According to PET-OMat-S (machine-learned potential), an Al(Si) center in Pt2SiY (space group Pnma, No. 62) (on 1 of 8 sublattice sites) has a substitution energy of -0.03 eV.
At the r2SCAN+rVV10 level, Ga substituting for Ge (site 1 of 3) in Sn3Ge3Si10 (space group Cm) (1 in 6) (remark: doubtful: it includes the strain energy of another functional's geometry) shows a substitution energy of 0.17 eV.